Sr<sub>2</sub>Pt<sub>3</sub>AuBi<sub>4</sub> [P-4m2, tetragonal] by r2SCAN+rVV10 → formation energy from the elements -0.6 eV per atom
PmYU<sub>2</sub>P<sub>4</sub> [P2/m, monoclinic] by r²SCAN → formation energy from the elements -1.6 eV per atom